DFT results

At the r2SCAN+rVV10//rev-vdW-DF2 level, CH3NC(CH2)NCH3 adsorbed on Ru(10-11) (remark: the same calculation in rev-vdW-DF2 missed its lab check) shows a formation energy (against CH4(g), NH3(g) and H2(g)) of 2.87 eV.
According to r2SCAN+rVV10//rev-vdW-DF2, Mo(C6H6) adsorbed on Mo(111) (remark: the same calculation in rev-vdW-DF2 missed its lab check) has a formation energy (against Mo(s), CH4(g) and H2(g)) of 4.78 eV.
At the HSE level, a peroxo species hosting self-trapped holes (charge state +2) in reduced-density a-InGaZnO4 (4.75 g/cm³) (on atoms within a few Å of an O site at the top of the valence band, originally bonded to Zn at 2.00 Å, Zn at 2.07 Å, Zn at 2.18 Å, In at 2.20 Å, Fermi level at the conduction band minimum, against the perfect film) (remark: a learned potential made the glass; not checked against measurements, and a related check on crystals missed; one site in one model) shows a formation energy (charge +2) of 4.12 eV.